Within PBEsol, Ca₄ZnCdN₄ in Cmmm, No. 65 is found to have an average distance d_avg from Cd to the 2 nearest atoms of 2.037 Å.
Within r²SCAN+D3(BJ), Cd7HgO8 in Cmmm is found to have an average distance d_avg from Cd to the 2 nearest atoms of 2.343 Å.